Computed values

r2SCAN+rVV10 with HSE06 band edges gives a vacant tin site in antiperovskite Sr3SnO (space group No. 221) (in the growth that favours it most) (remark: further charges may be stable) an E_form at the VBM (q = +3) of 1.87 eV, an E_form at the VBM (q = +2) of 1.21 eV, an E_form at the VBM (q = +1) of 1.36 eV and an E_form at the VBM (q = 0) of 1.52 eV.